Computed values

An O atom (bonded to 2 In and 1 Zn at 1.87 to 2.08 Å) in amorphous InGaZnO4 of low density (5.53 g/cm³) (defect-free, quenched sample 6) was studied in LAK on r2SCAN geometries (remark: such values missed their lab check; a learned potential made the glass), where its ¹⁷O quadrupolar coupling constant C_Q equals 4.05 MHz.